Calculated properties

compound & symmetry & functional & near-Fermi-level density of states (DOS, window half-width ≈ 0.2 eV) [states/eV per atom] & mean Fermi velocity ⟨v$_F$⟩ [10⁵ m/s] & spin polarization near the Fermi level [%] & maximum atom-resolved spin moment [Bohr magnetons] \\
\hline
FeNiPt$_2$ & I4/mmm & BLYP & 1.022 & 2.925 & -54.78 & 3.196 \\